{"formula": "GdO₄₈TiV₁₅Zn₇(001) surface", "sg": "P1, no. 1", "xc": "r2SCAN meta-GGA", "surface formation energy [J/m^2]": 0.78}
{"formula": "Al2Hf5N3", "sg": "R-3m", "case": "(01-15) surface", "xc": "r2SCAN meta-GGA", "work function Φ [eV]": 3.67}